Calculated properties

crystal & space group & case & method & remark & result \\
\hline
second transition state in the aqueous cleavage of the Si-O bond of Si(CH2Cl)(CH3)2-OSiH3 (a cluster model of a silylated oxide or low-k film) by HF & - & 3 further explicit waters, etchant at 1 mol/L, associative path; at this point: Si-O breaks and 2 H transfers & ωB97M-V/SMD//B3LYP-D4 & - & Si-O Wiberg bond order (bond to the leaving group) 0.47; intrinsic atomic orbital charge on the central Si 1.54 e; intrinsic atomic orbital charge on the leaving O -1.00 e \\
diamond(111), with one H on each top C atom, after adsorbing 6.8 HF per nm² & - & reaction HF(g) → HF(surface, split or whole), 0.88 nm² cell & RPA@PBEsol//r2SCAN+rVV10 & r2SCAN+rVV10 missed its lab check on metals; a rebuilt layer, which a real surface needn't reach & mean reaction energy (from zero up to this coverage) 0.19 eV \\
Si$_{0.5}$Ge$_{0.5}$(100)(2×1) with two H per dimer (one on each atom) & - & etch step (*Si)GeF3 + HF(g) → *SiH + GeF4(g) (HF breaking the last Ge-Si back bond; once the site has reacted with 2 HF), Ge center with bond distances of 1.73, 1.75 and 1.75 Å to F and 2.39 Å to Si before reaction, 2.39 Å bond cleaved, 1.22 nm² simulation cell & HSE06-D3(BJ)//r2SCAN+rVV10 with a CCSD(T) cluster correction & r2SCAN+rVV10 missed its lab check on barriers; one random arrangement of the alloy & activation barrier (from the adsorbed state) 2.48 eV; transition-state energy (relative to the separated reactants) 2.13 eV \\
amorphous oxide with a metal composition of In:Ga:Zn = 2:1:3 & - & O atom (neighbours Ga at 1.85 Å (which has 4 O), Zn at 2.08 Å (4 O), Zn at 2.15 Å (4 O), In at 2.17 Å (6 O); 2.29 Å from the defect) at an O vacancy holding one H (charge +1; as H on metal; the missing O was bonded to 1 Ga and 2 Zn; nearest metals Ga at 1.8 Å, Zn at 1.9 Å, Zn at 2.1 Å, Zn at 2.9 Å and Ga at 3.3 Å) & HSE06 on r2SCAN geometries & such values missed their lab check; a learned potential made the glass; the sign means little, as η is near 1 & quadrupole coupling C_Q of ¹⁷O 3.13 MHz; field-gradient asymmetry η 0.88 \\
In-Zn-O in the amorphous phase (In:Zn at. ratio 1:1) & - & O atom (bonded to 2 In and 2 Zn; 3.51 Å from the defect) at an O vacancy (charge 0; the missing O was bonded to 4 In; nearest metals In at 1.4 Å, In at 2.0 Å, In at 2.4 Å, In at 2.5 Å and Zn at 3.3 Å) & LAK on r2SCAN geometries & such values missed their lab check; a learned potential made the glass & quadrupole coupling C_Q of ¹⁷O 1.84 MHz \\
initially clean W(110) with 1.2 Cl atoms added per nm² & - & recoil ejection of WCl from the surface, kick along the outward normal to the group WCl as a whole with ligands that it shared with its neighbours, which has 10 W-W and 2 Cl-W bonds to the surface and whose W lies 1.91 Å below the highest atom, 0.85 nm² cell at 0 K & PBEsol on r2SCAN geometries & the same calculation in r2SCAN missed its lab check on differences between elements' cohesive energies & frozen-atom removal energy (to take neutral WCl far away with every atom frozen) 12.08 eV \\
amorphous oxide with a metal composition of In:Ga:Zn = 1:3:6 & - & O atom (bonded to 3 Zn; 3.58 Å from the defect) at interstitial H (charge +1; as a hydroxyl; nearest metals Zn at 2.3 Å, Zn at 2.4 Å, Zn at 2.5 Å, Ga at 2.8 Å and Zn at 2.8 Å) & r2SCAN & not checked against measurements; a learned potential made the glass; without the cell's charged background, about 0.2 eV higher per unit of positive charge; with the core hole its sign may differ & initial-state O 1s binding-energy shift (relative to its element's mean in the defect-free film) -0.52 eV; initial-state O 1s binding-energy shift (relative to the same atom without the defect) 0.13 eV \\
hexagonal La$_2$O$_3$ & - & pair made of a vacancy on the O sublattice and Hf at the La position, charge 0, spin 1/2, on the O site with 4 La at a mean 2.39 Å, about Cs symmetry, nucleus: La with 7 O at 2.37 to 2.78 Å, 3.86 Å from the atom with the most spin & DD-PBE0 on HSE06 geometries & hardly checked against measurements for such a metal; this charge is never the stable one; the orbital term is left out, and may be large; the isotropic part lacks core polarization & isotropic ¹³⁹La hyperfine coupling a -9.64 MHz; axial ¹³⁹La hyperfine coupling b (A∥ = a + 2b) 2.34 MHz \\
amorphous SiO$_2$ surface bearing 4.1 OH per square nanometre & - & etch step (*O)2SiF2 + HF(g) + NH3(g) → (*O)SiF3 + *OH + NH3(g) (HF breaking the Si-O back bond, with NH3 as the proton's relay), Si site with initial d(Si–F) = 1.58, 1.58 Å and d(Si–O) = 1.59, 1.61 Å, 1.45 nm² supercell & ωB97M-V//r2SCAN+rVV10 & r2SCAN+rVV10 missed its lab check on barriers; a barrierless path may exist; a better way to the gas may need less; a higher saddle may lie on the way; one patch of a glass that a learned potential made; one site of one small amorphous model; the reference surface relaxed to a lower form; the saddle covers only a later part of the step; the surface is metastable, as it has a lower form & overall barrier (largest rise from any state to a later one, desorption included) 1.55 eV \\
*CH$_3$CH$_2$OH → *CH$_3$CHOH + *H on C$_2$H$_5$*-precovered Ru(0001), 4.9 C$_2$H$_5$* nm⁻² & - & A = 1.02 nm² & rev-vdW-DF2 & this method missed its lab check on clean surfaces' barriers; the layer has a lower arrangement that the search missed; the barrier may be too high, as the path starts above the reactants' lowest state; the search may have missed a lower arrangement of the layer & activation barrier from the adsorbed reactant 1.13 eV; reverse activation barrier from the separately adsorbed products 0.86 eV; energy of the transition state relative to the gas-phase reactant 0.51 eV; energy of the transition state less that on the clean surface, both relative to the gas 0.71 eV \\
gas-phase reaction Sn(C5Me5)2 → Sn(C5Me5) + C5Me5 & - & - & a collision-limit estimate on PBE0-D3(BJ) & not checked against measurements & log10 of an upper bound on the high-pressure rate constant in s⁻¹ (200 °C) -5.6; log10 of an upper bound on the high-pressure rate constant in s⁻¹ (300 °C) -1.1; log10 of an upper bound on the high-pressure rate constant in s⁻¹ (400 °C) 2.0 \\
TaN & P$\bar{6}$m2 & vacancy-mediated Li diffusion, Ta-site substitutional–vacancy pair, vacancy also on the Ta site & PBEsol on r2SCAN geometries & not checked against measurements; a structure wasn't relaxed in its final electronic state; activation energies built on it missed their lab check & migration barrier (within the (001) plane) 2.91 eV; upper bound on the migration barrier (in all three dimensions) 4.57 eV; top of the highest hop in which the guest moves (above the lowest guest-vacancy pair) 0.53 eV \\
a free-standing (101) film of 6 cation layers cut from anatase (I41/amd) TiO2 & - & 2×1 cell, bare, doped with 2 Lu for Ti and 1 O vacancy per 39 Å² cell, dopants in the second cation layer & PBEsol on r2SCAN+rVV10 geometries & the same calculation in r2SCAN+rVV10 missed its lab check & segregation energy from the film's middle (negative if favorable) 0.050 eV per Lu \\
β-phase Si$_3$N$_4$ (0001) surface with areal densities of 6.0 OH/nm² and 6.0 NH/nm² & - & band of the antisymmetric Si-N stretch of NH bonded to two Si (mixed with the Si-O stretch of OH bonded to Si; one mode per cell) at the reacting site before the step O-H* + HfCl4 → O-HfCl3* + HCl, simulation cell of 1.5 nm² & rev-vdW-DF2 & - & mean length of the stretching bonds 1.727 Å \\
interstitial H near the interface of nitrided SiO2 on 4H-SiC(11-20) & - & 3.7 Å into the 4H-SiC from interface 1, bonded to 1 C + 1 Si at charge +1, bonded to 3 Si at charge -1 & TASK & one site in one model; a metastable level in HSE06; the same calculation in HSE06 missed its lab check & transition level above valence band of 4H-SiC (+1/0) 2.26 eV; transition level above valence band of 4H-SiC (0/-1) 0.85 eV \\
Ga-Zn-O in the amorphous phase (Ga:Zn at. ratio 2:1) & - & Ga atom (with a share of the trapped electrons; neighbours O at 1.89, 1.95 and 1.98 Å; nearest metal Ga at 2.64 Å; 1.38 Å from the defect) at an O vacancy (charge 0; the missing O was bonded to 3 Ga; nearest metals Ga at 1.4 Å, Ga at 1.5 Å, Ga at 2.8 Å, Ga at 3.4 Å and Ga at 3.6 Å) & LAK on r2SCAN geometries & such values missed their lab check; a learned potential made the glass; includes a lasting rearrangement of the glass & quadrupole coupling C_Q of ⁷¹Ga -23.7 MHz; field-gradient asymmetry η 0.68 \\
Pt$_2$Al$_3$ & P$\bar{3}$m1 & free-standing [10$\bar{1}$0] nanowire (d = 0.65 nm), modeled as a periodic Al$_9$Pt$_6$ cell of 15 atoms & PBEsol on rescaled r2SCAN geometries & this method missed its lab check on elements' work functions; partly reconstructed from the ideal cut & work function 4.37 eV \\
the reaction Rh(acac)(cod)* → Rh(acac)* + cod* on Rh(211) precovered with 11.2 B per nm² & - & 1.78 nm² cell, acac: acetylacetonate, cod: 1,5-cyclooctadiene & RPBE//rev-vdW-DF2 & the barrier may be far too high, as the path may not begin at the reactant's lowest pose; the clean surface was searched harder than the layer; DFT didn't follow the whole path; it binds differently on the clean surface & energy of the transition state less that on the clean surface, both relative to the gas 1.03 eV \\
Ga-Zn-O in the amorphous phase (Ga:Zn at. ratio 5:1) & - & O atom (of a hydroxyl; neighbours Ga at 1.89 Å (which has 4 O), Ga at 2.10 Å (6 O); H at 0.967 Å; 0.97 Å from the defect) at interstitial H (charge -1; as a hydroxyl; nearest metals Ga at 2.4 Å, Ga at 2.5 Å, Ga at 2.8 Å, Ga at 3.0 Å and Ga at 3.2 Å) & r2SCAN & not checked against measurements; a learned potential made the glass; metals trap two of the electrons; includes a lasting rearrangement of the glass; without the cell's charged background, about 0.2 eV higher per unit of positive charge; with the core hole its sign may differ & initial-state O 1s binding-energy shift (relative to its element's mean in the defect-free film) 0.13 eV; initial-state O 1s binding-energy shift (relative to the same atom without the defect) 0.30 eV \\
In-Zn-O in the amorphous phase (In:Zn at. ratio 2:1) & - & O atom (bonded to 4 Zn; 3.52 Å from the defect) at an O vacancy (charge +2; the missing O was bonded to 1 In and 3 Zn; nearest metals Zn at 1.9 Å, Zn at 2.3 Å, Zn at 2.4 Å, In at 2.5 Å and In at 3.3 Å) & HSE06 on r2SCAN geometries & such values missed their lab check; a learned potential made the glass & quadrupole coupling C_Q of ¹⁷O 2.70 MHz \\
AlSb (F-43m) with a substitutional carbon concentration of 1.1×10²¹ cm⁻³ (6.25% of the aluminum sublattice) & - & ordered doping with neutral centers, lattice parameters constrained to undoped r2SCAN+rVV10 values, excluding spin-orbit coupling & r2SCAN & not checked against measurements & shift of the valence band edge on doping (aligned at the host's cores) 0.018 eV; spectral weight kept by the valence band edge 94 %; share of the valence band edge on C 1.2 %; spin splitting of the valence band edge (minority minus majority) 0.013 eV; shift of the conduction band edge on doping (aligned at the host's cores) 0.003 eV; spectral weight kept by the conduction band edge 82 % \\
beta-Ga$_2$O$_3$ & - & pair made of C at the O position and Be at the Ga position, charge 0, spin 1/2, on the Ga site with 4 O at a mean 1.84 Å and the O site with 3 Ga at a mean 1.87 Å, about C1 symmetry, nucleus: O with 1 Be at 1.67 Å and 3 Ga at 2.00 to 2.09 Å, 2.8 Å from the atom with the most spin & HSE06 & this charge is never the stable one & principal ¹⁷O hyperfine value (smallest in size) -8.90 MHz; principal ¹⁷O hyperfine value (middle in size) -8.96 MHz; principal ¹⁷O hyperfine value (largest in size) -22.0 MHz; core-polarization part of the isotropic ¹⁷O hyperfine coupling 3.21 MHz \\
RuAl & Pm$\bar{3}$m & self-supporting film (orientation (111), thickness 1.12 nm), thickness 13 atomic layers, two Al-terminated surfaces, plus an ordered top-side O adlayer, areal density 6.5 at./nm², T = 300 K, I ∥ [10$\bar{1}$] & PBEsol on rescaled r2SCAN geometries & not checked against measurements & ballistic conductance per width 11.1 G₀/nm; ballistic conductance per cross-sectional area 0.770 ×10¹⁵ S/m²; ratio to the bulk's ballistic conductance per area 0.562; ratio to the bulk's conductivity (at the same constant relaxation time) 0.302; ratio to the clean film's ballistic conductance (along the same crystal direction) 1.07 \\
monoclinic ZrO$_2$ & - & pair made of Mg at the Zr position and Cl at the O position, charge 0, spin 1/2, on the O site with 3 Zr at a mean 2.09 Å, about C1 symmetry, nucleus: Mg with 5 O at 1.95 to 2.45 Å and 1 Cl at 2.34 Å, part of the defect, 2.33 Å from the atom with the most spin & PBEsol on HSE06 geometries & this charge is never the stable one & quadrupole coupling eQVzz/h of ²⁵Mg -7.01 MHz; net spin on the atom (in its Voronoi cell) -0.001 electrons \\
Ge at the coincidence interface of Mo(110) with Ta-terminated WC-type TaN(0001) & - & one solute atom per 1.05 nm², matched at 15:14 surface cells, rotated by 0.4°, TaN strained by 1.4% and -0.7% & r2SCAN & this method missed its lab check; an idealized interface, with no sites tried inside the TaN; the host has moments that may be an artifact & Rice-Wang change in the work of separation per solute atom (negative if embrittling) (solute on the TaN fracture surface) -0.78 eV; change in the work of separation per area (solute on the TaN fracture surface) -0.12 J/m² \\
H$_3$O⁺-promoted hydrolysis of the Si–F bond of Si(OH)$_3$-F in aqueous acid & - & microsolvated with 1 extra H2O, 1 mol·L⁻¹ etchant, associative (via adduct) & ωB97M-V/SMD//B3LYP-D4 & this method missed its lab check; the change with temperature is unreliable; with so few waters the barrier may be far off & Gibbs energy barrier at 80 °C (largest rise from the reactants or any minimum reached first) 119.3 kJ/mol; log10 of the Eyring rate per bond in s⁻¹ (80 °C, 1 mol/L of etchant) -4.8; Gibbs energy barrier at 160 °C (largest rise from the reactants or any minimum reached first) 131.5 kJ/mol; log10 of the Eyring rate per bond in s⁻¹ (160 °C, 1 mol/L of etchant) -2.9 \\
bixbyite Y$_2$O$_3$ & - & H in an interstitial position, μ$_{tot}$(q = +1) = 0 μB, μ$_{tot}$(q = 0) = 1 μB & HSE06 & one charge is never the lowest (negative U) & mass-weighted displacement ΔQ between the charge states (+1/0) 2.88 amu^½ Å; largest displacement of an atom between the charge states (+1/0) 0.15 Å \\
In-Ga-O in the amorphous phase (In:Ga at. ratio 1:1) & - & O atom (bonded to 1 In and 2 Ga; 1.63 Å from the defect) at interstitial H (charge -1; as a hydroxyl; nearest metals Ga at 2.3 Å, Ga at 2.6 Å, In at 2.6 Å, Ga at 2.6 Å and In at 2.7 Å) & r2SCAN & not checked against measurements; a learned potential made the glass; metals trap two of the electrons, and in HSE06 such forms are almost never as stable as charge +1; includes a lasting rearrangement of the glass; without the cell's charged background, about 0.2 eV higher per unit of positive charge; with the core hole its sign may differ & initial-state O 1s binding-energy shift (relative to its element's mean in the defect-free film) 0.57 eV; initial-state O 1s binding-energy shift (relative to the same atom without the defect) 0.48 eV \\
MgO & Fm-3m & interstitial Mn, in the lowest form on its migration path & PBEsol & a rival form or path lies close; not checked against measurements & relaxation volume (charge +2, Fermi level at the valence band top) 27.9 Å³; relaxation volume (charge +2, Fermi level at the conduction band bottom) 47.4 Å³ \\
fluorinated monoclinic HfO2(-111), with 18.3 F per nm² & - & C atom (bonded to 3 H and Si; one of 3 alike) of intact adsorbed SiMe3(OMe), coverage 0.76 per nm² & r2SCAN ΔSCF on r2SCAN+rVV10 geometries & not checked against measurements; the surface is metastable, as it has a lower form; a bond of the surface opens & core-level C 1s binding-energy shift (relative to C bonded to 3 H and Si in gaseous SiMe3(OMe)) 1.04 eV; initial-state part of the C 1s shift (relative to C bonded to 3 H and Si in gaseous SiMe3(OMe)) 1.92 eV; final-state (screening) part of the C 1s shift (relative to C bonded to 3 H and Si in gaseous SiMe3(OMe)) -0.88 eV \\
Al(N(CH3)2)2(Me-amd) adsorbed on Al-terminated NiAl(100) & - & Me-amd: N,N'-dimethylacetamidinate & RPBE//rev-vdW-DF2 & the same calculation in rev-vdW-DF2 missed its lab check on binding energies & harmonic free energy of adsorption at 10 Pa (200 °C) 0.32 eV; harmonic free energy of adsorption at 10 Pa (300 °C) 0.71 eV; harmonic free energy of adsorption at 10 Pa (400 °C) 1.10 eV \\
NiSi & Pnma & I$_\text{i}$ migration, in its stable configuration I displaces Si and occupies its site, along [010], where diffusion is fastest, HI and H$_2$ partial pressures of 1 bar each, dilute limit assumed, compound formation neglected & RPBE + harmonic transition-state theory on rescaled r2SCAN geometries and vibrations & not checked against measurements; the lowest interstitial has a host atom off its site, which may take a high barrier to reach; the small cell strains the interstitial, raising its energy; the small cell strains the saddle, raising its energy; one saddle of the network is mostly a move of host atoms, with an assumed prefactor & log10 of the permeability in atoms/(m s) (100 °C) -97.9; log10 of the permeability in atoms/(m s) (400 °C) -46.8; log10 of the permeability in atoms/(m s) (800 °C) -23.1 \\